Calculated properties

r2SCAN meta-GGA gives BePd2Li2 (I4/mmm) a heat of formation of -0.4 eV per atom.
r2SCAN meta-GGA gives Hg3Fe10Mn4 (P-4m2) a heat of formation of 0.1 eV per atom.
r2SCAN meta-GGA predicts that ZnGaPS (Pmn21) has a heat of formation of -0.7 eV per atom.
r²SCANh predicts that BaSrCeO4 (Pnma) has a heat of formation of -3.2 eV per atom.
r²SCAN+rVV10 gives Bi2Ca6S9 (P-31m) a heat of formation of -1.8 eV per atom.
r2SCAN meta-GGA predicts that Cu2GaAlSe4 (I-4) has a heat of formation of -0.7 eV per atom.
r²SCAN+U+rVV10 gives PbFe6(SO4)4(OH)12 (R-3m) a heat of formation of -1.5 eV per atom.
r²SCAN+rVV10 gives MoZn4In7Sn4Sb15Cl (P1) a heat of formation of -0.1 eV per atom.
r2SCAN meta-GGA gives Rh3Mn2Sb (P-3m1) a heat of formation of -0.5 eV per atom.
r²SCAN+rVV10 gives RaN2O6 (P-1) a heat of formation of -1.2 eV per atom.
r²SCAN+rVV10 predicts that Hg2Ag2Zr15Sb (R-3c) has a heat of formation of -0.2 eV per atom.
r2SCAN meta-GGA predicts that RhNiPrAs2 (P4/nmm) has a heat of formation of -1.0 eV per atom.
r2SCAN meta-GGA predicts that GaRh2Ni5 (P4/mmm) has a heat of formation of -0.1 eV per atom.
r²SCAN+rVV10 predicts that As2Se3 (P21/m) has a heat of formation of -0.1 eV per atom. Experimentally, As2Se3 (phase not stated) has a formation enthalpy of -102.51 kJ/mol (single crystal, 298.15 K).
r²SCAN+rVV10 gives AgInC2O6 (R-3) a heat of formation of -1.4 eV per atom.
r²SCAN+U predicts that TaTiCrO6 (Cmm2) has a heat of formation of -3.0 eV per atom.
r2SCAN meta-GGA gives Nb2Nd4Na2K2O13 (C2/c) a heat of formation of -3.1 eV per atom.
r2SCAN meta-GGA predicts that Mo3Ta2Mg2Si2N10 (C2/m) has a heat of formation of -1.0 eV per atom.
r2SCAN meta-GGA predicts that Ti2LaNaO6 (Cmmm) has a heat of formation of -3.3 eV per atom.
r²SCAN+rVV10 gives Bi3Sr6O (Cmc21) a heat of formation of -1.4 eV per atom.
r2SCAN meta-GGA predicts that grossite Al4CaO7 has a heat of formation of -3.3 eV per atom. In experiments on it, the formation enthalpy is -950.7 kcal/mol (298 K).
r2SCAN meta-GGA predicts that GeSi6C7 (P63) has a heat of formation of -0.2 eV per atom.
HSE06 hybrid DFT predicts that NaBa2AlO4 (P213) has a heat of formation of -2.6 eV per atom.
HSE06 hybrid DFT gives BaSnSi5N8 (Pmn21) a heat of formation of -1.1 eV per atom.
r2SCAN meta-GGA gives ThTa4S8 (P63/mmc) a heat of formation of -1.5 eV per atom.
r²SCAN+rVV10 gives Al3GaSb2As2 (Pmn21) a heat of formation of -0.4 eV per atom.
r²SCANh predicts that Zn15Mg7YLiN16 (P3m1) has a heat of formation of -0.4 eV per atom.
r2SCAN meta-GGA gives Ag2Pt3Hf (P4mm) a heat of formation of -0.7 eV per atom.
r2SCAN meta-GGA predicts that NbLuO4 (C2/m) has a heat of formation of -3.3 eV per atom.
HSE06 hybrid DFT predicts that ZnAg2O2 (P41212) has a heat of formation of -0.6 eV per atom.
r2SCAN meta-GGA gives KCuZnTiSe3S (Ama2) a heat of formation of -1.1 eV per atom.
r2SCAN meta-GGA predicts that LaBO3 (C2/c) has a heat of formation of -3.3 eV per atom.